DFT results

## BaSc2Si3O10 (space group P21/m), La on Ba's site
r²SCAN with HSE06 band edges results
emission width at 300 K (hole capture at charge 0): 0.67 eV

## PtSe (10-110) surface (space group R-3m, No. 166), top layer a half-occupied layer of Se, then Pt
r²SCAN+rVV10 results
work function: 5.28 eV

## Ag3PuBr8 (space group R-3m)
r²SCAN+rVV10 results
calculated band gap with spin-orbit coupling: 0.00 eV

## NiP<sub>5</sub>Ti<sub>2</sub> (001) surface (space group Pnma, No. 62), top layer P, then P and Ti
r2SCAN meta-GGA results
tensile surface stress averaged over directions: 3.9 N/m

## NO<sub>3</sub>PSr<sub>2</sub> (space group Pnma, No. 62), Li-on-Sr substitution, 4c site at fractional coordinates (0.16, 0.25, 0.58), growth optimized for forming this defect
r²SCAN with HSE06 band edges results
remark: further charges may be stable
formation energy with Fermi level in mid gap: 1.11 eV

## F<sub>3</sub>OSb (space group P-1, No. 2)
r²SCAN+rVV10 results
energy above hull: 33 meV/atom
cohesive energy: 3.81 eV/atom
density: 4.23 g/cm³
formation energy with spin-orbit coupling: -2.138 eV/atom

## Ge<sub>5</sub>Ti<sub>6</sub> (110) surface (space group Ibam, No. 72), top layer Ge, then Ge and Ge
r2SCAN meta-GGA results
surface energy: 1.74 J/m²

## Tb3NiSi2 (space group Pnma), (001) surface, ending in Tb over Si
r2SCAN meta-GGA results
surface energy: 1.26 J/m²